{"compound": "(100)-oriented Si₀.₅Ge₀.₅ with a 2×1 surface whose dimer atoms each carry one Cl", "system": "etch step (*Si)GeCl3 + *Ge-Cl → *Si + *Ge + GeCl4(g) (GeCl4 leaving, with a neighbour's Cl; once the site has reacted with 2 Cl2), at the Ge that starts bonded to Cl at 2.18, Cl at 2.18, Cl at 2.19, Cl at 2.78 and Si at 2.53 Å, whose 2.53 Å bond breaks, 1.22 nm² cell", "method": "r2SCAN+rVV10", "remark": "includes the strain of a crowded layer; its k-points omit Γ, so the gap may be too wide; may include the relief of strain in an etched pit; one random arrangement of the alloy", "highest occupied level of the slab (after the step, with any gaseous product gone, relative to vacuum) [eV]": -6.33, "lowest unoccupied level of the slab (after the step, with any gaseous product gone, relative to vacuum) [eV]": -5.61}